First-principles data

| compound | symmetry | case | method | remark | result |
|---|---|---|---|---|---|
| Mn₆FeCo₅ | No. 71 | - | MACE-MPA-0 (machine-learned potential) | - | ΔEf 0.0 eV atom⁻¹ |
| Ga₂B₂P₃Sb | No. 160 | - | DFT (r2SCAN) | - | ρ 4.443 g/cm3; mean nearest-neighbour (NN) spacing 2.118 Å; unit-cell parameter a 3.665 Å; c 36.23 Å; average distance from the Ga site to the atoms in its nearest-neighbour shell 2.299 Å |
| CSe₂ (carbon diselenide) | No. 136 | started as P42/mnm | r²SCAN+D3(BJ) | - | average volume per atom 31 Å³/atom |
| Al₂VCr₂N₅ | No. 160 | - | MACE-MPA-0 (machine-learned potential) | without LO-TO splitting | ω_max(Γ) 587 cm⁻¹ |